First-principles data

crystal, symmetry, case, functional, remark, result
tetragonal yttrium bismuth oxide (Y2BiO), P4/nmm, (111) face, r²SCAN, -, surface energy per unit area 0.86 J/m²
Be7Al2P2S4Cl6, C222, -, HSE, -, calculated band gap 4.01 eV
monoclinic Ba3PO2N2F, C2/c, (110) face, "HSE06, as a correction to r²SCAN", about 1.7 eV less on a face of like energy, HSE06 ionisation potential (IP) for the lowest-energy facet 4.03 eV; electron affinity (EA) from the HSE06 hybrid functional -0.20 eV
orthorhombic bismuth scandium oxide (BiScO3), Pnma, -, r²SCAN, -, calculated band gap 3.38 eV